Simulation summary

- O interstitial near the polar-face interfaces of SiO2 on 4H-SiC, model 3, 4.6 Å into the 4H-SiC from interface 1, the Si face, (0001), of 4H-SiC against SiO2, bonded to 1 C + 1 Si at charge 0, bonded to 3 Si at charge -2: HSE06 (remark: one site in one model; this method missed its lab check) thermodynamic transition level ε(0/-2) relative to the 4H-SiC valence band maximum 2.80 eV, (0/-2) level below E_C of 4H-SiC 0.34 eV, (0/-2) charge transition level above the VBM of amorphous SiO2 5.26 eV, thermodynamic transition level (0/-2), energy below the conduction band minimum of amorphous SiO2 2.21 eV
- V_O with extra N near the Al2O3-on-4H-SiC(0001) interface, 0.8 Å into the amorphous Al2O3 from interface 1, the Si face, (0001), of 4H-SiC against Al2O3: r2SCAN (remark: one site in one model; one charge is only metastable; the same calculation in HSE06 missed its lab check) thermodynamic transition level ε(+1/0) relative to the 4H-SiC valence band maximum -1.12 eV